Calculated properties

Within HSE06 ΔSCF on r2SCAN geometries, a Zr_Hf-V_O pair in monoclinic HfO2 (charge +2, on the O site with 3 Hf at 2.04 to 2.14 Å, atom: Hf with 6 O at 2.02 to 2.15 Å, 2.3 Å from the defect) (remark: such values missed their lab check, which had only other elements; the frozen core may make Hf's shifts 10 to 20% too large) is found to have a ΔBE(Hf 4f) vs. defect-free bulk of 0.58 eV.